{"formula": "dissociative electron capture by gaseous Pb(OH)3 to form the Pb(OH)2⁻ anion and neutral OH", "xc": "ωB97M-V//ωB97X-D3(BJ)", "remark": "not checked against measurements", "thermodynamic threshold energy at 0 K [eV]": 0.15}
{"formula": "gas-phase dissociative electron attachment e⁻ + ZrF2(NMe2) → ZrF(NMe2) + F⁻", "xc": "r2SCAN-D4//ωB97X-D3(BJ)", "remark": "not checked against measurements; a ground state's spin is unsure", "thermodynamic threshold energy at 0 K [eV]": 3.70}
{"formula": "gas-phase dissociative electron attachment e⁻ + Ta(NtBu)H2 → Ta(NtBu)H⁻ + H", "xc": "PBE0-D3(BJ)//ωB97X-D3(BJ)", "remark": "not checked against measurements", "thermodynamic threshold energy at 0 K [eV]": 2.26}
{"formula": "gas-phase ion-pair dissociation e⁻ + C6F14 → CF3CF2CF2CF2CF2CF2⁺ + F⁻ + e⁻", "case": "parent molecule: perfluorohexane", "xc": "PBE0-D3(BJ)//ωB97X-D3(BJ)", "remark": "not checked against measurements", "thermodynamic threshold energy at 0 K [eV]": 10.83}